DFT results

When Al on Hf's site next to Nb on Hf's site in monoclinic HfO2 (space group P21/c) (in its lowest form at each charge) is calculated with DFT-r2SCAN (remark: not checked against measurements), the lowest principal value of the elastic dipole (positive if it expands the crystal) (charge 0) is -18.7 eV, the middle principal value of the elastic dipole (positive if it expands the crystal) (charge 0) is -10.3 eV and the highest principal value of the elastic dipole (positive if it expands the crystal) (charge 0) is -4.8 eV.
We ran ωB97M-V//ωB97X-D3(BJ) on the gas-phase dissociative ionization e⁻ + LaH(NMe2)2 → La(NMe2)2 + H⁺ + 2 e⁻ (remark: not checked against measurements) and found that its thermochemical threshold energy at 0 K is 16.46 eV.
When the reaction Rh(MeCp)* + O* → Rh(cyclo[C(CH2)CHCHCHCH])* + OH* on Rh(100) is calculated with harmonic transition-state theory on RPBE//rev-vdW-DF2 (remark: a ligand is bound by another atom than usual; an adsorbate's ring lies on the surface, and has nearly left its metal; the barrier may be far too high, as the path may not begin at the reactant's lowest pose), the log10 of the forward rate constant in s⁻¹ (200 °C, per site at unit coverages) is 3.2, the log10 of the forward rate constant in s⁻¹ (300 °C, per site at unit coverages) is 4.8 and the log10 of the forward rate constant in s⁻¹ (400 °C, per site at unit coverages) is 6.0.
We ran r2SCAN+rVV10 on a Janus monolayer of SnS-type Si2SSe with the SiS half above and the SiSe half below (optimized after seeding polar displacements) (remark: not checked against measurements; another form is lower than the polar one) and found that its valence band maximum relative to the vacuum above (at Γ) is -5.435 eV and its conduction band minimum relative to the vacuum above (at Y) is -3.912 eV.